* dissociation of adsorbed SiCl<sub>3</sub>I into SiCl<sub>2</sub>I* and Cl* on Si-terminated C54 TiSi<sub>2</sub>(111): harmonic transition-state theory on RPBE//rev-vdW-DF2 (remark: the reactant is unbound in this method, so this means little) log10 k<sub>f</sub>(200 °C) in s⁻¹ 4.1, log10 k<sub>f</sub>(300 °C) in s⁻¹ 5.5, log10 k<sub>f</sub>(400 °C) in s⁻¹ 6.6
* SiI<sub>2</sub>(a) → SiI(a) + I(a) on the Cu(111) facet: harmonic transition-state theory on r2SCAN+rVV10//rev-vdW-DF2 (remark: the same calculation in rev-vdW-DF2 missed its lab check on barriers; no saddle was found on the path) log10 k<sub>f</sub>(200 °C) in s⁻¹ 13.0, log10 k<sub>f</sub>(300 °C) in s⁻¹ 13.1, log10 k<sub>f</sub>(400 °C) in s⁻¹ 13.1, log₁₀(k_−1/s⁻¹), reverse step, per site with θ = 1 for each reacting adsorbate, T = 300 °C 7.6, reactive sticking coefficient at 300 °C (log10) 0.0
* the reaction SiIN(CH3)2* → SiN(CH3)2* + I* on Si-terminated NbSi2(10-12): harmonic transition-state theory on RPBE//rev-vdW-DF2 log10 k<sub>f</sub>(200 °C) in s⁻¹ 10.5, log10 k<sub>f</sub>(300 °C) in s⁻¹ 11.0, log10 k<sub>f</sub>(400 °C) in s⁻¹ 11.3, log₁₀(k_−1/s⁻¹), reverse step, per site with θ = 1 for each reacting adsorbate, T = 300 °C 2.2
* the reaction cyclo[CCHCH(O)CH2CH2CH]* → cyclo[CCCH2CH2CH(O)CH]* + H* on W(110): harmonic transition-state theory on rev-vdW-DF2 (remark: this method missed its lab check on barriers) log10 k<sub>f</sub>(200 °C) in s⁻¹ 11.0, log10 k<sub>f</sub>(300 °C) in s⁻¹ 11.4, log10 k<sub>f</sub>(400 °C) in s⁻¹ 11.7, log₁₀(k_−1/s⁻¹), reverse step, per site with θ = 1 for each reacting adsorbate, T = 300 °C 2.7
* reaction SiI* → I* + Si* on Si-terminated hexagonal MoSi2(10-11): harmonic transition-state theory on RPBE//rev-vdW-DF2 (remark: the barrier may be too low, as DFT didn't follow the whole path) log10 k<sub>f</sub>(200 °C) in s⁻¹ 7.5, log10 k<sub>f</sub>(300 °C) in s⁻¹ 8.4, log10 k<sub>f</sub>(400 °C) in s⁻¹ 9.0
* the reaction CH2CNCH* → CH2CNC* + H* on Ir(111): harmonic transition-state theory on rev-vdW-DF2 (remark: this method missed its lab check on barriers) log10 k<sub>f</sub>(200 °C) in s⁻¹ 7.1, log10 k<sub>f</sub>(300 °C) in s⁻¹ 8.1, log10 k<sub>f</sub>(400 °C) in s⁻¹ 8.8, log₁₀(k_−1/s⁻¹), reverse step, per site with θ = 1 for each reacting adsorbate, T = 300 °C 8.4
* the reaction HI* → H* + I* on Mo(321): harmonic transition-state theory on optB88-vdW//rev-vdW-DF2 (remark: the same calculation in rev-vdW-DF2 missed its lab check on barriers; the saddle is mainly another motion than the bond's breaking) log10 k<sub>f</sub>(200 °C) in s⁻¹ 11.2, log10 k<sub>f</sub>(300 °C) in s⁻¹ 11.3, log10 k<sub>f</sub>(400 °C) in s⁻¹ 11.5, log₁₀(k_−1/s⁻¹), reverse step, per site with θ = 1 for each reacting adsorbate, T = 300 °C -9.9, reactive sticking coefficient at 300 °C (log10) 0.0
* surface reaction SiFCH<sub>3</sub>_ads → CH<sub>3</sub>_ads + SiF_ads over Ru(0001): harmonic transition-state theory on optB88-vdW//rev-vdW-DF2 (remark: the same calculation in rev-vdW-DF2 missed its lab check on barriers) log10 k<sub>f</sub>(200 °C) in s⁻¹ 8.8, log10 k<sub>f</sub>(300 °C) in s⁻¹ 9.4, log10 k<sub>f</sub>(400 °C) in s⁻¹ 9.8, log₁₀(k_−1/s⁻¹), reverse step, per site with θ = 1 for each reacting adsorbate, T = 300 °C 6.9
* fragmentation of adsorbed Al(CH<sub>3</sub>)<sub>3</sub>Cl into Al(CH<sub>3</sub>)<sub>2</sub>Cl and CH<sub>3</sub> adspecies on Al-terminated Al<sub>3</sub>Ta(110): harmonic transition-state theory on optB88-vdW//rev-vdW-DF2 (remark: the same calculation in rev-vdW-DF2 missed its lab check on barriers; an earlier saddle may be higher) log10 k<sub>f</sub>(200 °C) in s⁻¹ 9.1, log10 k<sub>f</sub>(300 °C) in s⁻¹ 9.8, log10 k<sub>f</sub>(400 °C) in s⁻¹ 10.2, log₁₀(k_−1/s⁻¹), reverse step, per site with θ = 1 for each reacting adsorbate, T = 300 °C 5.8
* the reaction CH3CHCH2* → CH2CHCH2* + H* on Al-terminated θ-CuAl2(001): harmonic transition-state theory on optB88-vdW//rev-vdW-DF2 (remark: the same calculation in rev-vdW-DF2 missed its lab check on barriers) log10 k<sub>f</sub>(200 °C) in s⁻¹ 0.8, log10 k<sub>f</sub>(300 °C) in s⁻¹ 2.9, log10 k<sub>f</sub>(400 °C) in s⁻¹ 4.4, log₁₀(k_−1/s⁻¹), reverse step, per site with θ = 1 for each reacting adsorbate, T = 300 °C 3.7, reactive sticking coefficient at 300 °C (log10) -4.8
* AlH(CH<sub>2</sub>CHCH<sub>2</sub>)(a) → AlH(a) + CH<sub>2</sub>CHCH<sub>2</sub>(a), NiAl(110), Al/Ni termination: harmonic transition-state theory on rev-vdW-DF2 (remark: this method missed its lab check on barriers) log10 k<sub>f</sub>(200 °C) in s⁻¹ 5.0, log10 k<sub>f</sub>(300 °C) in s⁻¹ 6.1, log10 k<sub>f</sub>(400 °C) in s⁻¹ 7.0, log₁₀(k_−1/s⁻¹), reverse step, per site with θ = 1 for each reacting adsorbate, T = 300 °C 9.6
* the reaction Si3H8* → SiH3SiH2SiH2* + H* on Si-terminated tetragonal WSi2(112): harmonic transition-state theory on rev-vdW-DF2 (remark: this method missed its lab check on barriers) log10 k<sub>f</sub>(200 °C) in s⁻¹ 9.6, log10 k<sub>f</sub>(300 °C) in s⁻¹ 9.9, log10 k<sub>f</sub>(400 °C) in s⁻¹ 10.2, log₁₀(k_−1/s⁻¹), reverse step, per site with θ = 1 for each reacting adsorbate, T = 300 °C -0.1, reactive sticking coefficient at 300 °C (log10) -2.1
* splitting of chemisorbed SiCl<sub>3</sub> into adsorbed SiCl<sub>2</sub> and a chlorine adatom on Si-terminated NiSi<sub>2</sub>(111): harmonic transition-state theory on RPBE//rev-vdW-DF2 log10 k<sub>f</sub>(200 °C) in s⁻¹ 1.4, log10 k<sub>f</sub>(300 °C) in s⁻¹ 3.3, log10 k<sub>f</sub>(400 °C) in s⁻¹ 4.7, log₁₀(k_−1/s⁻¹), reverse step, per site with θ = 1 for each reacting adsorbate, T = 300 °C 3.1
* reaction Mo(N(CH3)2)(NH)* → Mo(HN(CH3)2)N* on Mo/N-terminated β-Mo2N(001): harmonic transition-state theory on rev-vdW-DF2 (remark: this method missed its lab check on barriers) log10 k<sub>f</sub>(200 °C) in s⁻¹ -8.3, log10 k<sub>f</sub>(300 °C) in s⁻¹ -4.3, log10 k<sub>f</sub>(400 °C) in s⁻¹ -1.6
* dissociation of adsorbed CH<sub>3</sub>NH into adsorbed CH<sub>2</sub>NH and H on the Co/Si-terminated CoSi(100) surface: harmonic transition-state theory on optB88-vdW//rev-vdW-DF2 (remark: the same calculation in rev-vdW-DF2 missed its lab check on barriers) log10 k<sub>f</sub>(200 °C) in s⁻¹ 3.6, log10 k<sub>f</sub>(300 °C) in s⁻¹ 5.2, log10 k<sub>f</sub>(400 °C) in s⁻¹ 6.3, log₁₀(k_−1/s⁻¹), reverse step, per site with θ = 1 for each reacting adsorbate, T = 300 °C 8.1
* surface reaction NHN(ads) → NH(ads) + N(ads) on TiN(100) with mixed N/Ti termination: harmonic transition-state theory on r2SCAN+rVV10//rev-vdW-DF2 (remark: the same calculation in rev-vdW-DF2 missed its lab check on barriers; a much lower path may exist) log10 k<sub>f</sub>(200 °C) in s⁻¹ -7.4, log10 k<sub>f</sub>(300 °C) in s⁻¹ -3.8, log10 k<sub>f</sub>(400 °C) in s⁻¹ -1.3, log₁₀(k_−1/s⁻¹), reverse step, per site with θ = 1 for each reacting adsorbate, T = 300 °C -0.7
* dissociation of adsorbed Rh(CH<sub>2</sub>CHCHCH) into Rh* and CH<sub>2</sub>CHCHCH* on Rh(111): harmonic transition-state theory on rev-vdW-DF2 (remark: this method missed its lab check on barriers) log10 k<sub>f</sub>(200 °C) in s⁻¹ 7.6, log10 k<sub>f</sub>(300 °C) in s⁻¹ 8.6, log10 k<sub>f</sub>(400 °C) in s⁻¹ 9.2, log₁₀(k_−1/s⁻¹), reverse step, per site with θ = 1 for each reacting adsorbate, T = 300 °C 10.5
* H<sub>2</sub>O(a) → OH(a) + H(a) on the Co(0001) facet: harmonic transition-state theory on optB88-vdW//rev-vdW-DF2 (remark: the same calculation in rev-vdW-DF2 missed its lab check on barriers) log10 k<sub>f</sub>(200 °C) in s⁻¹ 4.3, log10 k<sub>f</sub>(300 °C) in s⁻¹ 5.7, log10 k<sub>f</sub>(400 °C) in s⁻¹ 6.7, log₁₀(k_−1/s⁻¹), reverse step, per site with θ = 1 for each reacting adsorbate, T = 300 °C 0.5, reactive sticking coefficient at 300 °C (log10) -5.6
* the reaction CH3C(C)C(CH2)CH3* → CH3C(C)C(CH)CH3* + H* on Ru/Si-terminated CsCl-type RuSi(110): harmonic transition-state theory on rev-vdW-DF2 (remark: this method missed its lab check on barriers) log10 k<sub>f</sub>(200 °C) in s⁻¹ 7.1, log10 k<sub>f</sub>(300 °C) in s⁻¹ 8.2, log10 k<sub>f</sub>(400 °C) in s⁻¹ 9.0, log₁₀(k_−1/s⁻¹), reverse step, per site with θ = 1 for each reacting adsorbate, T = 300 °C 9.4
* fragmentation of adsorbed CH<sub>3</sub>NH<sub>2</sub> into CH<sub>3</sub> and NH<sub>2</sub> adspecies on Si-terminated CoSi<sub>2</sub>(111): harmonic transition-state theory on rev-vdW-DF2 (remark: this method missed its lab check on barriers) log10 k<sub>f</sub>(200 °C) in s⁻¹ -4.7, log10 k<sub>f</sub>(300 °C) in s⁻¹ -1.4, log10 k<sub>f</sub>(400 °C) in s⁻¹ 1.0, log₁₀(k_−1/s⁻¹), reverse step, per site with θ = 1 for each reacting adsorbate, T = 300 °C -7.2, reactive sticking coefficient at 300 °C (log10) -8.4
* decomposition SiFI3* → SiI3* + F* over Ni-terminated δ-Ni2Si(100), indexed with b < a < c: harmonic transition-state theory on r2SCAN+rVV10//rev-vdW-DF2 (remark: the same calculation in rev-vdW-DF2 missed its lab check on barriers; only an estimate, as no saddle converged; further bonds break past the saddle) log10 k<sub>f</sub>(200 °C) in s⁻¹ 8.3, log10 k<sub>f</sub>(300 °C) in s⁻¹ 9.1, log10 k<sub>f</sub>(400 °C) in s⁻¹ 9.7, log₁₀(k_−1/s⁻¹), reverse step, per site with θ = 1 for each reacting adsorbate, T = 300 °C 2.3, reactive sticking coefficient at 300 °C (log10) 0.0
* the reaction Al(CH3CH(CH2)CH3)2(Cp)* → Al(CH3CH(CH2)CH3)2* + (Cp)* on Al/Rh-terminated RhAl(110): harmonic transition-state theory on RPBE//rev-vdW-DF2 (remark: no saddle was found on the path) log10 k<sub>f</sub>(200 °C) in s⁻¹ 12.9, log10 k<sub>f</sub>(300 °C) in s⁻¹ 13.0, log10 k<sub>f</sub>(400 °C) in s⁻¹ 13.0, log₁₀(k_−1/s⁻¹), reverse step, per site with θ = 1 for each reacting adsorbate, T = 300 °C 8.1, reactive sticking coefficient at 300 °C (log10) -6.3
* decomposition NH<sub>3</sub>* → NH<sub>2</sub>* + H* over Si-terminated PtSi(011), indexed with b < a < c: harmonic transition-state theory on RPBE//rev-vdW-DF2 log10 k<sub>f</sub>(200 °C) in s⁻¹ 4.9, log10 k<sub>f</sub>(300 °C) in s⁻¹ 6.2, log10 k<sub>f</sub>(400 °C) in s⁻¹ 7.1, log₁₀(k_−1/s⁻¹), reverse step, per site with θ = 1 for each reacting adsorbate, T = 300 °C -1.0, reactive sticking coefficient at 300 °C (log10) -3.5
* splitting of chemisorbed MoBr<sub>3</sub> into adsorbed MoBr<sub>2</sub> and a bromine adatom on Si-terminated Mo<sub>3</sub>Si(110): harmonic transition-state theory on optB88-vdW//rev-vdW-DF2 (remark: the same calculation in rev-vdW-DF2 missed its lab check on barriers) log10 k<sub>f</sub>(200 °C) in s⁻¹ 10.8, log10 k<sub>f</sub>(300 °C) in s⁻¹ 11.1, log10 k<sub>f</sub>(400 °C) in s⁻¹ 11.3, log₁₀(k_−1/s⁻¹), reverse step, per site with θ = 1 for each reacting adsorbate, T = 300 °C 11.2
* the reaction Me-amd* → CH3NC(CH3)NCH2* + H* on Al/Ir-terminated IrAl(110), Me-amd: N,N'-dimethylacetamidinate: harmonic transition-state theory on r2SCAN+rVV10//rev-vdW-DF2 (remark: the same calculation in rev-vdW-DF2 missed its lab check on barriers) log10 k<sub>f</sub>(200 °C) in s⁻¹ 7.3, log10 k<sub>f</sub>(300 °C) in s⁻¹ 8.3, log10 k<sub>f</sub>(400 °C) in s⁻¹ 9.0, log₁₀(k_−1/s⁻¹), reverse step, per site with θ = 1 for each reacting adsorbate, T = 300 °C 2.9
* splitting of chemisorbed CH<sub>3</sub>C(CH<sub>2</sub>)C(CH<sub>2</sub>)CH<sub>2</sub> into adsorbed CH<sub>3</sub>C(CH)C(CH<sub>2</sub>)CH<sub>2</sub> and a hydrogen adatom on Al-terminated RuAl(100): harmonic transition-state theory on optB88-vdW//rev-vdW-DF2 (remark: the same calculation in rev-vdW-DF2 missed its lab check on barriers) log10 k<sub>f</sub>(200 °C) in s⁻¹ 0.3, log10 k<sub>f</sub>(300 °C) in s⁻¹ 2.6, log10 k<sub>f</sub>(400 °C) in s⁻¹ 4.2, log₁₀(k_−1/s⁻¹), reverse step, per site with θ = 1 for each reacting adsorbate, T = 300 °C 5.0
* the reaction CH3N(C)CH3* → CH3N(C)CH2* + H* on Al/Co-terminated CoAl(110): harmonic transition-state theory on r2SCAN+rVV10//rev-vdW-DF2 (remark: the same calculation in rev-vdW-DF2 missed its lab check on barriers; the slab's lower magnetic state isn't used) log10 k<sub>f</sub>(200 °C) in s⁻¹ -0.1, log10 k<sub>f</sub>(300 °C) in s⁻¹ 2.2, log10 k<sub>f</sub>(400 °C) in s⁻¹ 3.8, log₁₀(k_−1/s⁻¹), reverse step, per site with θ = 1 for each reacting adsorbate, T = 300 °C 3.4
* surface reaction Al(CH<sub>3</sub>CH(CH<sub>2</sub>)CH<sub>3</sub>)2(ads) + TiBr<sub>4</sub>(ads) → Al(CH<sub>3</sub>CH(CH<sub>2</sub>)CH<sub>3</sub>)2Br(ads) + TiBr<sub>3</sub>(ads) on Al-terminated Al<sub>3</sub>Ti(110): harmonic transition-state theory on RPBE//rev-vdW-DF2 (remark: the program warned about an electronic state; close to its periodic image, so may depend on the cell's size; further bonds break past the saddle) 200 °C forward rate constant per site at unit coverages, log10(k/s⁻¹) 2.7, 300 °C forward rate constant per site at unit coverages, log10(k/s⁻¹) 4.3, 400 °C forward rate constant per site at unit coverages, log10(k/s⁻¹) 5.4, log₁₀(k_−1/s⁻¹), reverse step, per site with θ = 1 for each reacting adsorbate, T = 300 °C 6.9
* reaction Sc(CH3CH(CH2)CH3)Cp2* → Sc(CH3C(CH2)CH3)Cp2* + H* on Al/Sc-terminated Al3Sc(111): harmonic transition-state theory on RPBE//rev-vdW-DF2 (remark: a pose with a barely broken bond is lower) log10 k<sub>f</sub>(200 °C) in s⁻¹ 11.0, log10 k<sub>f</sub>(300 °C) in s⁻¹ 11.5, log10 k<sub>f</sub>(400 °C) in s⁻¹ 11.9
* CH<sub>3</sub>CH<sub>2</sub>CHC(ads) → CH<sub>3</sub>CHCHC(ads) + H(ads) on NiSi(010) (Ni/Si termination, b < a < c): harmonic transition-state theory on optB88-vdW//rev-vdW-DF2 (remark: the same calculation in rev-vdW-DF2 missed its lab check on barriers) log10 k<sub>f</sub>(200 °C) in s⁻¹ 6.4, log10 k<sub>f</sub>(300 °C) in s⁻¹ 7.6, log10 k<sub>f</sub>(400 °C) in s⁻¹ 8.5, log₁₀(k_−1/s⁻¹), reverse step, per site with θ = 1 for each reacting adsorbate, T = 300 °C 5.4
* NO(a) → N(a) + O(a) dissociation step on the Ni(111) facet: harmonic transition-state theory on r2SCAN+rVV10//rev-vdW-DF2 (remark: the same calculation in rev-vdW-DF2 missed its lab check on barriers) log10 k<sub>f</sub>(200 °C) in s⁻¹ 0.2, log10 k<sub>f</sub>(300 °C) in s⁻¹ 2.4, log10 k<sub>f</sub>(400 °C) in s⁻¹ 4.0, log₁₀(k_−1/s⁻¹), reverse step, per site with θ = 1 for each reacting adsorbate, T = 300 °C -8.4
* H loss from Ta(NH<sub>3</sub>)Cl<sub>4</sub>* to give Ta(NH<sub>2</sub>)Cl<sub>4</sub>* and H* on the N-terminated (10-11) facet of epsilon-TaN: harmonic transition-state theory on RPBE//rev-vdW-DF2 log10 k<sub>f</sub>(200 °C) in s⁻¹ 1.6, log10 k<sub>f</sub>(300 °C) in s⁻¹ 3.5, log10 k<sub>f</sub>(400 °C) in s⁻¹ 4.9